Crystal & Case & Method & Remark & Result \\
\hline
amorphous InGaZnO4 of low density (5.53 g/cm³) & O atom (bonded to 2 In and 1 Zn at 1.96 to 2.07 Å), defect-free, quenched sample 7 & LAK on r²SCAN geometries & such values missed their lab check; a learned potential made the glass & quadrupole coupling C_Q of ¹⁷O -3.09 MHz \\
non-crystalline In$_2$O$_3$ & O atom (bonded to 3 In at 2.04 to 2.18 Å), defect-free, quenched sample 1 & r2SCAN & such values missed their lab check; a learned potential made the glass & quadrupole coupling C_Q of ¹⁷O 3.43 MHz; field-gradient asymmetry η 0.52 \\
non-crystalline Ga$_2$O$_3$ & O atom (bonded to 3 Ga; 3.47 Å from the defect) at interstitial H (charge +1; as a hydroxyl; nearest metals Ga at 2.4 Å, Ga at 2.5 Å, Ga at 2.5 Å, Ga at 2.7 Å and Ga at 2.8 Å) & r2SCAN & such values missed their lab check; a learned potential made the glass & quadrupole coupling C_Q of ¹⁷O 6.11 MHz; field-gradient asymmetry η 0.06 \\
a-InGaZnO (In:Ga:Zn = 1:3:6) & O atom (bonded to 1 In and 2 Zn; to 1 In and 3 Zn without the defect; 3.35 Å from the defect) at an O vacancy (charge +2; the missing O was bonded to 1 Ga and 3 Zn; nearest metals Zn at 2.1 Å, Ga at 2.3 Å, Zn at 2.5 Å, Zn at 2.6 Å and Zn at 3.1 Å) & LAK on r²SCAN geometries & such values missed their lab check; a learned potential made the glass; includes a lasting rearrangement of the glass & quadrupole coupling C_Q of ¹⁷O 3.60 MHz \\
amorphous GaZnO_x (Ga/Zn = 5/1) & O atom (bonded to 2 Ga and 2 Zn; 3.89 Å from the defect) at an O vacancy holding two H (charge +2; as one H on metal and a hydroxyl; the missing O was bonded to 3 Ga; nearest metals Ga at 1.8 Å, Ga at 1.9 Å, Ga at 2.2 Å, Ga at 3.4 Å and Ga at 3.7 Å) & r2SCAN & such values missed their lab check; a learned potential made the glass & quadrupole coupling C_Q of ¹⁷O 3.20 MHz; field-gradient asymmetry η 0.82 \\
a-InGaZnO (In:Ga:Zn = 4:1:1) & O atom (neighbours In at 2.06 Å (which has 5 O), In at 2.13 Å (5 O), In at 2.21 Å (5 O), In at 2.45 Å (5 O); 2.4 Å from the defect) at an O vacancy (charge +2; the missing O was bonded to 2 In and 2 Ga; nearest metals Ga at 2.2 Å, In at 2.3 Å, In at 2.5 Å, Ga at 2.8 Å and Zn at 3.3 Å) & r2SCAN & such values missed their lab check; a learned potential made the glass; includes a lasting rearrangement of the glass & quadrupole coupling C_Q of ¹⁷O 3.08 MHz; field-gradient asymmetry η 0.64 \\
amorphous In-Ga-Zn oxide (In:Ga:Zn = 1:3:2) & O atom (bonded to 1 Ga and 2 Zn; 2.60 Å from the defect) at interstitial H (charge -1; as H on metal; nearest metals In at 1.7 Å, Zn at 1.9 Å, Ga at 2.3 Å, Ga at 2.9 Å and In at 3.3 Å) & LAK on r²SCAN geometries & such values missed their lab check; a learned potential made the glass; usually not the lowest form at this charge & quadrupole coupling C_Q of ¹⁷O 3.63 MHz \\
a-InGaZnO (In:Ga:Zn = 10:1:1) & O atom (bonded to 3 In and 1 Zn; 3.06 Å from the defect) at interstitial H (charge -1; as H on metal; nearest metals In at 1.7 Å, In at 2.2 Å, Zn at 2.3 Å, Zn at 3.4 Å and In at 3.5 Å) & HSE06 on r²SCAN geometries & such values missed their lab check; a learned potential made the glass; usually not the lowest form at this charge; includes a lasting rearrangement of the glass & quadrupole coupling C_Q of ¹⁷O 4.04 MHz \\
a-InGaZnO (In:Ga:Zn = 3:1:2) & O atom (bonded to 1 In, 1 Ga and 2 Zn at 1.85 to 2.39 Å), defect-free, quenched sample 3 & r2SCAN & such values missed their lab check; a learned potential made the glass & quadrupole coupling C_Q of ¹⁷O -3.81 MHz; field-gradient asymmetry η 0.88 \\
amorphous In-Ga-Zn oxide (In:Ga:Zn = 5:1:6) & O atom (bonded to 2 In and 1 Zn; to 3 In and 1 Zn without the defect; 2.84 Å from the defect) at an O vacancy holding one H (charge +1; as H on metal; the missing O was bonded to 1 In, 1 Ga and 1 Zn; nearest metals Zn at 1.8 Å, Ga at 2.0 Å, In at 2.7 Å, Zn at 3.3 Å and Zn at 3.4 Å) & r2SCAN & such values missed their lab check; a learned potential made the glass & quadrupole coupling C_Q of ¹⁷O 3.17 MHz; field-gradient asymmetry η 0.45 \\
a-InGaZnO (In:Ga:Zn = 1:2:1) & O atom (bonded to 2 In and 1 Ga at 1.84 to 2.26 Å), defect-free, quenched sample 2 & r2SCAN & such values missed their lab check; a learned potential made the glass; the sign means little, as η is near 1 & quadrupole coupling C_Q of ¹⁷O -3.92 MHz; field-gradient asymmetry η 0.98 \\
amorphous GaZnO_x (Ga/Zn = 1/2) & O atom (bonded to 3 Zn; to 4 Zn without the defect; 3.18 Å from the defect) at an O vacancy (charge +2; the missing O was bonded to 2 Ga and 2 Zn; nearest metals Zn at 1.6 Å, Zn at 2.1 Å, Ga at 2.4 Å, Ga at 2.9 Å and Zn at 3.1 Å) & HSE06 on r²SCAN geometries & such values missed their lab check; a learned potential made the glass; includes a lasting rearrangement of the glass & quadrupole coupling C_Q of ¹⁷O 5.28 MHz \\
a-InGaZnO (In:Ga:Zn = 4:2:3) & O atom (bonded to 3 In and 1 Ga at 1.87 to 2.22 Å), defect-free, quenched sample 3 & HSE06 on r²SCAN geometries & such values missed their lab check; a learned potential made the glass & quadrupole coupling C_Q of ¹⁷O -2.07 MHz \\
amorphous In-Zn oxide (In:Zn = 1:3) & O atom (bonded to 4 Zn; 3.04 Å from the defect) at interstitial H (charge -1; as H on metal; nearest metals Zn at 1.6 Å, Zn at 1.7 Å, Zn at 2.6 Å, Zn at 2.6 Å and Zn at 2.8 Å) & LAK on r²SCAN geometries & such values missed their lab check; a learned potential made the glass; usually not the lowest form at this charge; includes a lasting rearrangement of the glass & quadrupole coupling C_Q of ¹⁷O -1.83 MHz \\
a-InGaZnO (In:Ga:Zn = 1:1:4) & O atom (bonded to 1 In, 1 Ga and 2 Zn at 1.87 to 2.23 Å), defect-free, quenched sample 3 & LAK on r²SCAN geometries & such values missed their lab check; a learned potential made the glass & quadrupole coupling C_Q of ¹⁷O 2.56 MHz \\
amorphous InZnO_x (In/Zn = 5/1) & O atom (bonded to 4 In; 2.99 Å from the defect) at an O vacancy (charge 0; the missing O was bonded to 3 In and 1 Zn; nearest metals In at 1.8 Å, Zn at 2.4 Å, In at 2.6 Å, In at 2.7 Å and In at 3.0 Å) & LAK on r²SCAN geometries & such values missed their lab check; a learned potential made the glass; it may ionize in a larger cell & quadrupole coupling C_Q of ¹⁷O -3.20 MHz \\